Calculated properties

Compound & Space group & System & Theory & Result \\
\hline
NaKRbAs & F-43m & - & PBEsol & mean electron effective mass 0.08 electron masses \\
Sn4S5Te3 & P3m1 & - & rVV10 & lattice constant a 3.894 Å; lattice constant c 24.71 Å; density 5.207 g/cm³; mean distance to the nearest neighbour 2.772 Å \\
Al4Co5Ge & P4/mmm & +1% uniaxial strain along [001] & r2SCAN+SOC & density of states within about 0.2 eV of the Fermi level 0.331 states/eV per atom; largest spin moment on one atom 0.745 μB; largest orbital moment on one atom, in size 0.016 μB \\
Au6PdHg & I4/mmm & - & BLYP & volume 19.4 Å³ per atom \\